First-principles data

compound	case	functional	remark	molecular adsorption energy (negative if bound) [eV]
β-Si3N4(0001) (surface groups per nm²: 6.0 Si-H, 6.0 NH)	tetrakis(dimethylamido)hafnium adsorbed, supercell area of 1.50 nm²	r2SCAN+rVV10	not checked against measurements	-0.84
pristine W(110)	tris(methylcyclopentadienyl)yttrium adsorbed, supercell area of 1.13 nm²	rev-vdW-DF2//r2SCAN+rVV10	this method missed its lab check on desorption; crowded by its periodic images; the adsorbed molecule has a nearly broken bond	-3.36
bare TiN(100)	TiI4 adsorbed on a full inhibitor layer of aniline (bound by aniline → C6H6N* + ½ H2; 4.5 per nm²), less one molecule per cell,, 1.78 nm² cell	rev-vdW-DF2//r2SCAN+rVV10	not checked against measurements; its electronic state is in doubt	-0.60
OH-passivated 4H-SiC(0001) (one Si–OH bond per topmost Si)	tricarbonyl(2,3-dimethylbutadiene)ruthenium adsorbed, supercell area of 0.98 nm²	optB88-vdW//r2SCAN+rVV10	not checked against measurements; on the hexagonally stacked one of this polytype's two terraces	-0.75
AlN(0001), with NH2 on three in four of the top Al atoms and NH3 on the rest, carrying the product of N-H* + Ru(EtCp)(NC4H4) → N-Ru(EtCp)* + pyrrole	H2 adsorbed, supercell area of 1.00 nm²	optB88-vdW//r2SCAN+rVV10	not checked against measurements; the polar slab has an unscreened field; the precursor's own reaction is doubtful	-0.11
bare noncrystalline Al2O3	tetrakis(dimethylamido)hafnium adsorbed on a full inhibitor layer of aniline (bound by aniline → C6H6N* + H*; 2.7 per nm²), supercell area of 1.11 nm²	r2SCAN+rVV10	not checked against measurements; one patch of a glass that a learned potential made	-1.21
pristine Pt(111)	H2O adsorbed on a full inhibitor layer of butylphosphonic acid (bound by BuPO3H2 → PC4H10O3* + ½ H2; 4.8 per nm²), supercell area of 1.67 nm²	rev-vdW-DF2//r2SCAN+rVV10	r2SCAN+rVV10 missed its lab check on layers' densities and losses	-0.31
amorphous TiO2 surface with an OH density of 4.1 nm⁻²	TiCl4 adsorbed on a full inhibitor layer of (dimethylamino)trimethylsilane (bound by SiMe3(NMe2) + H* → SiC3H9* + C2H7N; 3.4 per nm²), supercell area of 1.46 nm²	ωB97M-V//r2SCAN+rVV10	not checked against measurements; one patch of a glass that a learned potential made	-1.30
pristine Cu(111)	TiBr4 adsorbed on a full inhibitor layer of butanethiol (bound by BuSH → C4H9S* + ½ H2; 6.1 per nm²), less one molecule per cell,, supercell area of 1.48 nm²	rev-vdW-DF2//r2SCAN+rVV10	not checked against measurements	-0.71
bare tetragonal W2N(001) in the β-Mo2N structure	bis(ethylcyclopentadienyl)ruthenium adsorbed on a full inhibitor layer of (dimethylamino)trimethylsilane (bound by SiMe3(NMe2) → SiC5H14N* + ½ H2; 2.0 per nm²), less one molecule per cell,, supercell area of 1.46 nm²	rev-vdW-DF2//r2SCAN+rVV10	not checked against measurements; its electronic state is in doubt; the slab has a lower form	-0.76
pristine Ta(110)	bis(ethylcyclopentadienyl)ruthenium adsorbed, supercell area of 1.23 nm²	optB88-vdW//r2SCAN+rVV10	not checked against measurements; the adsorbed molecule has a nearly broken bond	-3.80
methyl-terminated amorphous SiO2 with residual OH (2.8 Si-CH3 and 1.4 OH per nm²), a model of SiOCH	tris(dimethylamino)silane adsorbed on a full inhibitor layer of (dimethylamino)trimethylsilane (bound by SiMe3(NMe2) + H* → SiC3H9* + C2H7N; 0.7 per nm²), supercell area of 1.45 nm²	r2SCAN+rVV10	not checked against measurements; one patch of a glass that a learned potential made; the slab may have a lower form	-0.74
monoclinic HfO2(001) (aminated, bridging NH2: 3.8 nm⁻², bridging OH: 3.8 nm⁻²)	HfCl4 adsorbed on a full inhibitor layer of butanethiol (bound by BuSH + NH2* → C4H9S* + NH3; 3.8 per nm²), less one molecule per cell,, supercell area of 1.06 nm²	ωB97M-V//r2SCAN+rVV10	not checked against measurements; the slab has a lower form	-2.37
2×1 reconstruction of Si(100) with one OH and one H coadsorbed on each dimer and OH at the same end of every dimer in a row	tetrakis(dimethylamido)hafnium adsorbed on a full inhibitor layer of (dimethylamino)trimethylsilane (bound by SiMe3(NMe2) + H* → SiC3H9* + C2H7N; 3.4 per nm²), less one molecule per cell,, supercell area of 1.18 nm²	r2SCAN+rVV10	not checked against measurements	-0.83
pristine Ru(0001)	(1,3-cyclohexadiene)(methylcyclopentadienyl)iridium adsorbed, supercell area of 1.01 nm²	rev-vdW-DF2//r2SCAN+rVV10	this method missed its lab check on desorption; crowded by its periodic images; the adsorbed molecule has a nearly broken bond	-3.16
pristine Co(0001)	tricarbonyl(trimethylenemethane)ruthenium adsorbed on a full inhibitor layer of butanal (bound by butanal → C4H7O* + ½ H2; 6.1 per nm²), supercell area of 1.47 nm²	optB88-vdW//r2SCAN+rVV10	not checked against measurements	-0.50